Simulation summary

crystal & space group & method & result \\
\hline
Ba3Sr3S2Se4 & C2 & HISS & calculated E_gap 3.3 eV \\
Ag2CuSbTe4 & I-42m, No. 121 & DFT-HSE06 & calculated E_gap 0.0 eV \\
ScNiRhSi2 & I-4m2, No. 119 & rSCAN & density of electronic states g(E) within roughly 0.2 eV on either side of the Fermi level 0.571 states/eV per atom \\
Ba3CaH4N4 & I4mm, No. 107 & DFT-PBEsol & average high-frequency dielectric constant 5.111; long-wavelength index of refraction (isotropic average) 2.261 \\